crystal  symmetry  case  functional  ²⁷Al quadrupolar coupling constant [MHz]  Voronoi atomic spin population ρ [electrons]
sapphire (aluminium oxide)  -  Ta_Al defect, charge +1, spin 1/2, about C1 symmetry, nucleus: Al with 6 O at 1.85 to 1.98 Å, 3.59 Å from the atom with the most spin  DD-PBE0 on HSE06 geometries  1.79  0.004
wurtzite AlN  P63mc  S on N's site next to a vacancy of N, charge +1, spin 1/2, about C1 symmetry, nucleus: Al with 3 N at 1.88 to 1.90 Å, 2.67 Å from the atom with the most spin  DD-PBE0 on HSE06 geometries  9.57  0.138